{"compound": "monoclinic Li4MnCr3O8", "space_group": "C2/m", "method": "r2SCAN+U", "electron effective mass for density of states calculations [m_0]": 8.5, "Nc at 300 K [cm^-3]": 6.2e+20, "energy separation to the next conduction band of the same spin [eV]": 1.48, "mh [m_0]": 10, "DOS effective mass m*_DOS (holes) [m_0]": 13, "effective density of states in the valence band at 300 K [cm^-3]": 1.2e+21}
{"compound": "monoclinic TiNb5C6", "space_group": "C2/m", "method": "r2SCAN", "CIE L*": 67, "a*": 4, "yellowness (b*)": 3, "C* value in CIELAB color space": 5}
{"compound": "orthorhombic CuMnSnS4", "space_group": "Imma", "method": "r2SCAN", "modulus of rigidity [GPa]": 29.5, "modulus of elasticity in tension [GPa]": 78.9, "Poisson's ratio ν": 0.34, "crystal density [g cm⁻³]": 4.50, "bulk modulus B [GPa]": 80.7, "AU": 2.2}
{"compound": "tetragonal DyNiB4", "space_group": "I4/mmm", "method": "r2SCAN", "Drude plasma frequency [eV]": 2.79, "square root of the mean-square Fermi velocity [×10⁵ m/s]": 3.26, "ρ0λ product [×10⁻¹⁶ Ω m²]": 22.7, "minimum unscreened plasma frequency [eV]": 2.75, "maximum plasma frequency [eV]": 2.86, "ρλ along the most favorable axis [×10⁻¹⁶ Ω m²]": 21.5}
{"compound": "triclinic Ge2S3Br2", "space_group": "P-1", "method": "r2SCAN+rVV10", "average electron effective mass [m_0]": 1.10}
{"compound": "monoclinic TiNb10", "space_group": "C2/m", "method": "r2SCAN", "second-order elastic constant C11 [GPa]": 191, "second-order elastic constant C12 [GPa]": 144, "second-order elastic constant C13 [GPa]": 166, "second-order elastic constant C22 [GPa]": 205, "second-order elastic constant C23 [GPa]": 155, "second-order elastic constant C33 [GPa]": 185}
{"compound": "monoclinic SiO2", "space_group": "C2/c", "method": "r2SCAN shifted to the HSE06 gap", "long-wavelength limit of the optical refractive index n∞": 1.39, "clamped-ion dielectric permittivity ε(∞)": 1.93, "n at 589 nm": 1.39, "long-wavelength birefringence": 0.002, "birefringence at 589 nm": 0.002, "Abbe's number": 87, "measured": "SiO2 (amorphous): electronic permittivity = 2.13; SiO2 (amorphous, fused quartz): refractive index = 1.46 (visible); SiO2 (quartz, P3121): size of the birefringence = 0.00906 (single crystal, at 632.8 nm)"}
{"compound": "AgZn5Ga2", "space_group": "I4/mmm", "method": "r2SCAN", "R at λ = 450 nm [%]": 84, "R at λ = 550 nm [%]": 84, "R at λ = 633 nm [%]": 86, "R at λ = 650 nm [%]": 87}
{"compound": "monoclinic Y3AgSn3", "space_group": "C2/m", "method": "r2SCAN", "E_f [eV atom⁻¹]": -0.73}
{"compound": "tetragonal SrAgGaSn2", "space_group": "I-4m2", "method": "r2SCAN", "calculated VBM–CBM gap [eV]": 0.00}
{"compound": "L12 Fe3Pt", "space_group": "Pm-3m", "method": "r2SCAN", "average atomic basin volume of iron from Bader analysis [Å3]": 11.1, "average atomic basin volume of platinum from Bader analysis [Å3]": 19.4}
{"compound": "orthorhombic V6Mo5Si", "space_group": "Immm", "method": "r2SCAN", "number of 3d electrons per vanadium atom in filled states": 3.9, "EF-referenced center of mass of the occupied V 3d partial DOS [eV]": -1.83, "number of 4d electrons per molybdenum atom in filled states": 5.4, "EF-referenced center of mass of the occupied Mo 4d partial DOS [eV]": -2.33, "number of 3p electrons per silicon atom in filled states": 3.1, "EF-referenced center of mass of the occupied Si 3p partial DOS [eV]": -3.89}